DFT results

We ran r2SCAN on an O atom (bonded to 3 Ga and 1 Zn; 3.31 Å from the defect) at an O vacancy (charge 0; the missing O was bonded to 2 In and 1 Ga; nearest metals Ga at 1.6 Å, In at 1.8 Å, In at 2.4 Å, Ga at 3.3 Å and Zn at 3.4 Å) in amorphous InGaZnO4 (cooled at 3 K/ps) (remark: such values missed their lab check; a learned potential made the glass) and found that its ¹⁷O quadrupole coupling C_Q (eQV_zz/h) is 2.83 MHz and its electric field gradient asymmetry parameter is 0.55.